DFT results

## CaAl2(CO3)2(OH)4·4H2O in P-1
r2SCAN+rVV10 results
field gradient Vzz (Ca): 1.90 ×10²¹ V/m²
field gradient's asymmetry (Ca): 0.38
quadrupole coupling size (Ca): 1.88 MHz
highest NQR line (Ca): 0.397 MHz

## AgSe<sub>2</sub>Te in Pmn2<sub>1</sub>, No. 31
r2SCAN+rVV10 results
field gradient Vzz (Ag): -8.08 ×10²¹ V/m²
field gradient's asymmetry (Ag): 0.26
field gradient Vzz (Te): -43.6 ×10²¹ V/m²
field gradient's asymmetry (Te): 0.74